Within r2SCAN, NiLu₂Si₃ in C222₁, #20 is found to have a bulk modulus of 119 GPa.
CoRe₂N in P6̄m2, #187 was studied in r2SCAN, where its bulk modulus equals 341 GPa.
Ag₂BaO₄ in P4₂/mmc, #131 was studied in r2SCAN+rVV10, where its bulk modulus equals 54 GPa.
Within r2SCAN, Pd₂Ir₄Tc₃Li₃ in P6̄m2, #187 is found to have a bulk modulus of 173 GPa.
Within r2SCAN, ThPa2Hf2P5 in P63/mmc is found to have a bulk modulus of 135 GPa.
KBOS in Ima2 was studied in r2SCAN+rVV10, where its bulk modulus equals 19 GPa.
RhCe in Pm3̄m, #221 was studied in PBE, where its bulk modulus equals 97 GPa.
Zn₅Pd₄Rh in P4/m, #83 (non-spin-polarized) was studied in r2SCAN, where its bulk modulus equals 169 GPa.
Within PBE, PbMnO₃ (lead manganite) in P6₃/mmc, #194 is found to have a bulk modulus of 127 GPa.
Bi₄HgLa₂ in I4̄m2, #119 (non-spin-polarized) was studied in r2SCAN, where its bulk modulus equals 52 GPa.
Within r2SCAN+rVV10, CsNa2Au3As2 in R-3m is found to have a bulk modulus of 34 GPa.
Within PBE, IrOs₂YB₂ in Cmmm, #65 is found to have a bulk modulus of 254 GPa.